DFT results

[r2SCAN meta-GGA] orthorhombic MnGaB (space group No. 74) (remark: the magnetic order is undecided): largest site-resolved magnetic moment = 2.43 μB, saturation magnetic polarisation Js = 0.70 T, absolute DOS spin polarization at EF = 6 %, energetic preference for ferromagnetism over the lowest-lying alternative ordering = 1 meV per magnetic atom
[r2SCAN meta-GGA] Pd5B (space group P21/c): E_form = -0.2 eV/atom
[r2SCAN meta-GGA] orthorhombic CrNiSi (space group No. 63): magnetic moment per atom = 0.0 Bohr magnetons per atom
[r2SCAN meta-GGA] FeNi3As8 (space group P2/m): magnetic moment per atom = 0.0 Bohr magnetons per atom
[r2SCAN+DMFT at 600 K with a fixed double counting, paramagnetic] rhombohedral ZrTiMnFe3 (space group No. 160), double counting: fixed, bands: r2scan, kelvin: 600: charge gap of the paramagnetic DMFT solution = 0.0 eV, largest screened local moment along one axis from paramagnetic DMFT = 1.04 μB, largest equal-time local moment ⟨m_z²⟩^(1/2) from dynamical mean-field theory (DMFT) = 2.30 μB
[r2SCAN+rVV10] orthorhombic TiMn3RuP4 (space group No. 62): largest site-resolved magnetic moment = 3.43 μB, saturation magnetic polarisation Js = 0.00 T, absolute DOS spin polarization at EF = 0.00 %, energetic preference for ferromagnetism over the lowest-lying alternative ordering = -78.5 meV per magnetic atom
[r2SCAN+U] hexagonal Fe5Ru3O15 (space group No. 182): E_form = -1.4 eV/atom
[derived from r2SCAN and from diffusion Monte Carlo on cohesion (with LDA's fixed nodes)] monoclinic AlBO3 (space group No. 15): DMC cohesive energy density = 0.863 eV/Å³
[r2SCAN meta-GGA] monoclinic LaSc3Si3 (space group No. 9) (remark: the magnetic order is undecided): largest site-resolved magnetic moment = 0.19 μB, saturation magnetic polarisation Js = 0.03 T, absolute DOS spin polarization at EF = 13 %
[HSE06+D3] monoclinic Y2CoSnO6 (space group No. 14): largest site-resolved magnetic moment = 2.55 μB, saturation magnetic polarisation Js = 0.00 T, energetic preference for ferromagnetism over the lowest-lying alternative ordering = -67 meV per magnetic atom
[r2SCAN meta-GGA] tetragonal Ti4Mn4Al (space group No. 107): E_form = -0.2 eV/atom
[r2SCAN+DMFT at 600 K with U = 3.5 eV and J = 0.2 eV, paramagnetic] cubic Mo(N3)3 (space group No. 221), u: 3.5, j: 0.2, double counting: following, bands: r2scan, kelvin: 600: charge gap of the paramagnetic DMFT solution = 0.0 eV, DMFT mass renormalization = 1.20, γ_DMFT per f.u. = 10.2 mJ/(mol K²), largest screened local moment along one axis from paramagnetic DMFT = 0.33 μB, largest equal-time local moment ⟨m_z²⟩^(1/2) from dynamical mean-field theory (DMFT) = 1.65 μB
[r2SCAN+rVV10] triclinic NiSi2Se5F (space group No. 1): V/N = 24 Å3/atom
[r2SCAN meta-GGA] tetragonal Fe2PdAg (space group No. 123): V/N = 14 Å3/atom
[r2SCAN+U] Fe2WO6 (space group Cmc21): E_form = -1.8 eV/atom
[r2SCAN+rVV10] rhombohedral CsRb2TlAt4 (space group No. 166), (01-15) surface plane: E_surf = 0.2 J m⁻²
[optB86b-vdW] As4Se3S3 (space group P31m): magnetic moment per atom = 0.0 Bohr magnetons per atom
[r2SCAN+rVV10] CuGe2Sb2 (space group P-3m1), no spin: E_form = 0.0 eV/atom
[r2SCAN meta-GGA] monoclinic ScNb2O6 (space group No. 14) (remark: the magnetic order is undecided): largest site-resolved magnetic moment = 0.22 μB, saturation magnetic polarisation Js = 0.10 T, absolute DOS spin polarization at EF = 70 %, energetic preference for ferromagnetism over the lowest-lying alternative ordering = 2 meV per magnetic atom
[r2SCAN meta-GGA] trigonal CaZrO (space group No. 156) (remark: the magnetic order is undecided): largest site-resolved magnetic moment = 0.21 μB, saturation magnetic polarisation Js = 0.01 T, absolute DOS spin polarization at EF = 17 %, energetic preference for ferromagnetism over the lowest-lying alternative ordering = 0.0 meV per magnetic atom
[r2SCAN+DMFT at 600 K with J = 1 eV and a fixed double counting, paramagnetic] rhombohedral NiFe2S3 (space group No. 167), j: 1.0, double counting: fixed, bands: r2scan, kelvin: 600: charge gap of the paramagnetic DMFT solution = 0.0 eV, largest screened local moment along one axis from paramagnetic DMFT = 2.17 μB, largest equal-time local moment ⟨m_z²⟩^(1/2) from dynamical mean-field theory (DMFT) = 2.59 μB
[r2SCAN meta-GGA] monoclinic Y2IrO5 (space group No. 12): crystallographic density Dx = 7.03 g/cm^3, E_hull (compound itself excluded from the hull) = 74 meV/atom, crystal binding energy relative to isolated atoms = 6.42 eV/atom
[r2SCAN meta-GGA] MoBO3 (space group R-3c): largest site-resolved magnetic moment = 1.74 μB, saturation magnetic polarisation Js = 0.00 T, energetic preference for ferromagnetism over the lowest-lying alternative ordering = -33 meV per magnetic atom
[r2SCAN+rVV10] monoclinic BiHg3SeS3Br (space group No. 6), (001) surface plane: E_surf = 0.1 J m⁻²
[r2SCAN meta-GGA] In7Si2 (space group P4/mmm): V/N = 24 Å3/atom
[r2SCAN meta-GGA] tetragonal AuI (space group No. 138), (102) surface plane: E_surf = 0.1 J m⁻²
[r2SCAN meta-GGA] orthorhombic V7Tc7Ni3Al4B14 (space group No. 38): bulk modulus = 265 GPa
[the filling of voids (a learned potential's choice of filling)] rhombohedral Cu4Ti3O8 (space group No. 166), element: Li: moles of Li atoms taken up per mole of host formula units = 1
[HSE06 hybrid DFT] trigonal TeS2 (space group No. 164): calculated minimum direct energy gap = 0.84 eV
[r2SCAN meta-GGA] rhombohedral FeInO3 (space group No. 155): bulk modulus = 193 GPa
[r2SCAN+rVV10] hexagonal MnS (space group No. 194): largest site-resolved magnetic moment = 4.21 μB, saturation magnetic polarisation Js = 0.00 T, energetic preference for ferromagnetism over the lowest-lying alternative ordering = -236 meV per magnetic atom [observed: MnS (α, Fm-3m): ordered moment = 5 μB (for Mn, 4.2 K)]
[r2SCAN meta-GGA] triclinic CuW2O6 (space group No. 2): V/N = 13 Å3/atom